Within r2SCAN+rVV10, the (10-14) facet of AgSbTe2 (silver antimony ditelluride) [R-3m] is found to have a work function of 4.4 eV.
AsHf2Zr (041) [Cmcm] was studied in DFT-r2SCAN, where its work function equals 3.8 eV.
Within DFT-r2SCAN, ordered NiGe0.125Si0.875 (001) [P-1] (ISPIN = 1) is found to have a work function of 4.8 eV.
Within RPBE, Au4HgPd7 (120) [P-1] is found to have a work function of 5.0 eV.
S3Zr2 (013) [Fddd] was studied in DFT-r2SCAN, where its work function equals 4.0 eV.
AuHgPd2 (211) [Fm-3m] was studied in RPBE, where its work function equals 4.6 eV.
Within DFT-r2SCAN, NSc2Zr (010) [Immm] is found to have a work function of 2.9 eV.
CuGe4Hf2 (101) [Cmcm] was studied in DFT-r2SCAN, where its work function equals 4.3 eV.